crystal & symmetry & functional & reflectivity at 450 nm [%] & reflectivity at 550 nm [%] & reflectivity at 633 nm [%] & reflectivity at 650 nm [%] \\
\hline
U2N2S & P-3m1, trigonal & r2SCAN meta-GGA & 24 & 23 & 31 & 33 \\
In3HfMg2 & Cmmm, orthorhombic & r2SCAN meta-GGA & 63 & 61 & 63 & 63 \\
Ir4Sr3Ge4 & Immm, orthorhombic & r2SCAN meta-GGA & 48 & 53 & 54 & 53 \\
ZnZr4Mg & P4/mmm, tetragonal & r2SCAN meta-GGA & 58 & 56 & 60 & 60 \\
SrMg6Ga4 & P-6m2 & r2SCAN meta-GGA & 73 & 69 & 66 & 66 \\
WV2Ti & F-43m, cubic & r2SCAN meta-GGA & 53 & 54 & 55 & 55 \\
Zr4PdCu3 & Cm & r2SCAN meta-GGA & 44 & 55 & 61 & 62 \\
InPt2Zr2 & P4_2/mnm, tetragonal & r2SCAN meta-GGA & 52 & 53 & 51 & 51 \\